We ran DFT-PBE on AlGaSbP (Cm) (remark: doubtful: it includes the strain energy of another functional's geometry) and found that its E_mix (ref. GaAlP2 and GaAlSb2, both Cm) is 59.18 meV per atom.